HfNi3Ge2(10-10) surface in P6_3/mmc, 7.0 Å slab / r²SCAN+rVV10 / theoretical band-gap energy 0.00 eV
Cd2ZnWO6 in P21/c, (010) surface, 8.2 Å film / HSE06 / mean distance to the closest neighbouring atom 1.941 Å / film thickness measured between the outermost atomic centers 7.718 Å / shortest interatomic contact 1.794 Å
MnGeS4 in C2/m / HSE06 (remark: doubtful) / theoretical band-gap energy 0.23 eV
Nb6InS8 in P3 / OFR2 / mean density of states in a window of roughly ±0.4 eV centred on EF 0.329 states/eV per atom